DFT results

compound & system & functional & mean distance from H to 2 Al neighbours (for the defect's H) [Å] & net spin moment [μB] \\
\hline
w-aluminum nitride & (Va_N–Hᵢ) defect complex, q = 0, point group Cs & r2SCAN meta-GGA & 1.633 & 0 \\